At the HSE06 level, trigonal RbGaSbH (112̄0) (P3m1, #156) (8.7 Å slab) shows an electron affinity of 2.40 eV.

According to LDA, orthorhombic BaSr₃Au₆ (Amm2, #38) has a mean density of states in a window of roughly ±0.4 eV centred on E_F of 0.423 states/eV per atom.

At the vdW-DF-C09 level, the (001) surface of Ti8In (I4/mmm) (3.9 Å film) (remark: doubtful: it includes the strain energy of another functional's geometry) shows a surface energy per unit area of 2.02 J m⁻².

According to PBEsol, a (101) film of ZrTiAg (thickness of about 10 Å, with substitution of the outermost Ag by Au) has a theoretical E_gap of 0.00 eV.